We ran r²SCAN on MgAs2O5 in P-1 and found that its average volume per atom is 16 Å3/atom.